* bixbyite In2O3, C on the O site paired with Sn on the In site (C_O–Sn_In), charge 0, spin 1/2, on the In site with 6 O at a mean 2.18 Å, about C1 symmetry, nucleus: Sn with 5 O at 2.09 to 2.16 Å and 1 C at 2.12 Å, part of the defect, 2.12 Å from the atom with the most spin: r2SCAN on HSE06 geometries (remark: the isotropic part lacks core polarization) isotropic ¹¹⁹Sn hyperfine coupling constant A_iso 523 MHz, axial component b of the tin-119 hyperfine tensor (A∥ = A_iso + 2b) 9.02 MHz
* rutile SnO2, vanadium on the Sn site, charge 0, spin 1/2, about D2h symmetry, nucleus: Sn with 6 O at 2.05 to 2.10 Å, 3.69 Å from the atom with the most spin, mean of 4 alike: HSE06 (remark: the isotropic part lacks core polarization) isotropic ¹¹⁹Sn hyperfine coupling constant A_iso -16.9 MHz, axial component b of the tin-119 hyperfine tensor (A∥ = A_iso + 2b) -0.53 MHz